Simulation summary

monoclinic ZnCa₂Sr₃N₃Cl₃ (No. 8)
functional: DFT (PBEsol)
E_form: -1.40 eV/atom

Ta2NbGe2 (P4/mbm)
functional: PET-OMAD-S (machine-learned potential)
E_form: -0.41 eV/atom

orthorhombic Sn₄Mg₂S₅Se (No. 25)
functional: r2SCAN+SOC
E_form: -0.76 eV/atom

rhombohedral Cu₃Rb₂KP₂ (No. 166)
functional: WC
remark: doubtful: it includes the strain energy of another functional's geometry
E_form: -0.27 eV/atom

rhombohedral Ni₂LaSi (No. 166)
functional: PET-OMat-S (machine-learned potential)
E_form: -0.66 eV/atom

triclinic Pb₄S₇O (No. 1)
functional: r2SCAN meta-GGA
E_form: -0.45 eV/atom

tetragonal Ni₂PdRuSi₂ (No. 99)
functional: MACE-MPA-0 (machine-learned potential)
E_form: -0.55 eV/atom

rhombohedral AlGaPAs (No. 160)
functional: MS2
remark: doubtful: it includes the strain energy of another functional's geometry
E_form: -0.51 eV/atom

tetragonal SnSrN₂ (No. 122)
functional: HSE06 hybrid DFT
E_form: -0.32 eV/atom

Ta6MoRh (Cmmm)
functional: PET-MAD-S 1.6 (machine-learned potential)
E_form: -0.18 eV/atom

monoclinic Zn₂Sn₃SeSTe₃ (No. 8)
functional: HSE06 hybrid DFT
E_form: -0.39 eV/atom

orthorhombic RuTa₃ (No. 71)
functional: r2SCAN meta-GGA
E_form: -0.28 eV/atom